Calculated properties

* Ca2CuO3 (Immm), -2% uniaxial strain along [100]: PET-OMat-S (machine-learned potential) wavenumber of the lowest-lying optical phonon at the Brillouin zone centre (negative if imaginary) 155.9 cm-1
* KLiPtF6 (P312): SevenNet-0 (machine-learned potential) wavenumber of the lowest-lying optical phonon at the Brillouin zone centre (negative if imaginary) 82.74 cm-1
* ZrNbAlC (P63mc): DFT (PBEsol) wavenumber of the lowest-lying optical phonon at the Brillouin zone centre (negative if imaginary) 76.55 cm-1, phonon contribution to the basal-plane electrical resistivity at 300 K 19.34 μΩ·cm, phonon-limited electrical resistivity ρc at 300 K 20.31 μΩ·cm, λe-ph 0.205, mean free path of electrons at 300 K 11.54 nm
* BaMgSn2Te4 (P2/m): DFT (PBEsol) wavenumber of the lowest-lying optical phonon at the Brillouin zone centre (negative if imaginary) -26.29 cm-1
* GeZr2S3Se3 (P3m1), -1.5% equibiaxial strain in (10-10): rVV10 wavenumber of the lowest-lying optical phonon at the Brillouin zone centre (negative if imaginary) 24.03 cm-1
* CaF2-type nickel disilicide, strained +6.75% in shear between [110] and [001]: DFT (r2SCAN) wavenumber of the lowest-lying optical phonon at the Brillouin zone centre (negative if imaginary) 288.8 cm-1
* Sb2SSeTe (P21/m), +2% equibiaxial strain in (010): rVV10 wavenumber of the lowest-lying optical phonon at the Brillouin zone centre (negative if imaginary) 35.15 cm-1
* CoVO3 (Cmcm): DFT (PBEsol) (remark: doubtful) wavenumber of the lowest-lying optical phonon at the Brillouin zone centre (negative if imaginary) 45.02 cm-1
* KCuO (Cmcm): DFT (PBEsol) wavenumber of the lowest-lying optical phonon at the Brillouin zone centre (negative if imaginary) 35.09 cm-1
* MgYAu2Zn2 (P-3m1): DFT (PBEsol) wavenumber of the lowest-lying optical phonon at the Brillouin zone centre (negative if imaginary) 64.54 cm-1, phonon contribution to the basal-plane electrical resistivity at 300 K 18.92 μΩ·cm, λe-ph 0.593, mean free path of electrons at 300 K 5.560 nm
* graphite (carbon) (P63/mmc), [1-100] axis strained uniaxially by +1%: rVV10 wavenumber of the lowest-lying optical phonon at the Brillouin zone centre (negative if imaginary) 53.32 cm-1
* YLuPAsO8 (I-4m2), at the lattice parameters of YLuVAsO8: DFT (r2SCAN) wavenumber of the lowest-lying optical phonon at the Brillouin zone centre (negative if imaginary) 121.1 cm-1, mean clamped-ion dielectric constant 3.240, directionally averaged long-wavelength refractive index 1.800, linear birefringence (e-ray index minus o-ray index) 0.113
* TiNb3C4 (Pm-3m), at the lattice parameters of Nb3CrC4: DFT (PBEsol) wavenumber of the lowest-lying optical phonon at the Brillouin zone centre (negative if imaginary) 223.8 cm-1
* NbNi2 (Immm): SOGGA wavenumber of the lowest-lying optical phonon at the Brillouin zone centre (negative if imaginary) 172.6 cm-1
* Sb4GaP4As (Imm2): PET-OMat-S (machine-learned potential) wavenumber of the lowest-lying optical phonon at the Brillouin zone centre (negative if imaginary) -52.47 cm-1
* Ti3Pt4 (I4/mmm), under uniaxial strain of +1.6% in the [100] direction, other dimensions fixed: hybrid DFT (HSE06) wavenumber of the lowest-lying optical phonon at the Brillouin zone centre (negative if imaginary) 62.56 cm-1
* Cr5S4 (I4/m), at the lattice parameters of V5S4: DFT (r2SCAN) (remark: doubtful) wavenumber of the lowest-lying optical phonon at the Brillouin zone centre (negative if imaginary) -52.39 cm-1
* ordered Ga0.6Al0.4P0.2As0.8 (R3m): DFT (r2SCAN) wavenumber of the lowest-lying optical phonon at the Brillouin zone centre (negative if imaginary) 49.14 cm-1
* CsCd4P3 (P4/mmm): PET-OMat-S (machine-learned potential) wavenumber of the lowest-lying optical phonon at the Brillouin zone centre (negative if imaginary) 29.88 cm-1, direction-averaged lattice contribution to the thermal conductivity at 300 K 0.839 W m-1 K-1, lattice contribution to the thermal conductivity normal to the c axis at 300 K 1.112 W m-1 K-1, κL along the c axis at 300 K 0.294 W m-1 K-1, directionally averaged lattice thermal conductivity at 300 K without isotope scattering 0.843 W m-1 K-1
* Zr2Nb2CN (P3m1): DFT (PBEsol) wavenumber of the lowest-lying optical phonon at the Brillouin zone centre (negative if imaginary) 56.35 cm-1
* Cs2AcLaSe4 (P2/m): DFT (r2SCAN) wavenumber of the lowest-lying optical phonon at the Brillouin zone centre (negative if imaginary) 42.27 cm-1, mean clamped-ion dielectric constant 4.613, directionally averaged long-wavelength refractive index 2.148
* anti-CdI2-type ditantalum carbide, -0.8% equibiaxial strain in (11-20): DFT (PBEsol) wavenumber of the lowest-lying optical phonon at the Brillouin zone centre (negative if imaginary) 130.1 cm-1
* Ge4SSeTe2 (R3m): DFT (r2SCAN) wavenumber of the lowest-lying optical phonon at the Brillouin zone centre (negative if imaginary) 40.99 cm-1
* Hf2SnS5Se (P3m1): rVV10 wavenumber of the lowest-lying optical phonon at the Brillouin zone centre (negative if imaginary) 19.11 cm-1
* RuSn2 (I4/mcm), (100)-plane biaxial strain: +1.6%, cell clamped out of plane: hybrid DFT (HSE06) wavenumber of the lowest-lying optical phonon at the Brillouin zone centre (negative if imaginary) 85.00 cm-1
* InTaF6 (Fm-3m): SevenNet-l3i5 (machine-learned potential) wavenumber of the lowest-lying optical phonon at the Brillouin zone centre (negative if imaginary) 37.06 cm-1
* Sr4Au4As3P (Imm2), -1% biaxial strain in the (001) plane: DFT (PBEsol) wavenumber of the lowest-lying optical phonon at the Brillouin zone centre (negative if imaginary) 19.85 cm-1
* SrAgO2 (C2/m), [001] axis strained uniaxially by +2.4%: r²SCAN+D3(BJ) wavenumber of the lowest-lying optical phonon at the Brillouin zone centre (negative if imaginary) 63.99 cm-1
* Cu3TaSe3Te (R3m): PET-OMAD-S+D3(BJ) (machine-learned potential) wavenumber of the lowest-lying optical phonon at the Brillouin zone centre (negative if imaginary) 61.73 cm-1, direction-averaged lattice contribution to the thermal conductivity at 300 K 4.157 W m-1 K-1, lattice contribution to the thermal conductivity normal to the c axis at 300 K 4.030 W m-1 K-1, κL along the c axis at 300 K 4.409 W m-1 K-1, directionally averaged lattice thermal conductivity at 300 K without isotope scattering 4.198 W m-1 K-1
* ordered Mg0.5Hg0.5Se0.25Te0.75 (P3m1): DFT (r2SCAN) wavenumber of the lowest-lying optical phonon at the Brillouin zone centre (negative if imaginary) 19.47 cm-1
* K2PdS2 (Cmc21): DFT (r2SCAN) wavenumber of the lowest-lying optical phonon at the Brillouin zone centre (negative if imaginary) 24.23 cm-1, mean clamped-ion dielectric constant 5.048, directionally averaged long-wavelength refractive index 2.247
* LiThNSe (R-3m): MACE-MPA-0+D3(BJ) (machine-learned potential) wavenumber of the lowest-lying optical phonon at the Brillouin zone centre (negative if imaginary) 82.47 cm-1